a-InGaZnO4 (low density, 5.53 g/cc), O atom (bonded to 1 In and 2 Ga; 2.98 Å from the defect) at interstitial H (charge -1; as H on metal; nearest metals In at 1.7 Å, Zn at 2.7 Å, In at 2.7 Å, Zn at 3.9 Å and Ga at 3.9 Å) by HSE06 on r²SCAN geometries (remark: such values missed their lab check; a learned potential made the glass; usually not the lowest form at this charge; includes a lasting rearrangement of the glass) → ¹⁷O QCC (C_Q) 6.73 MHz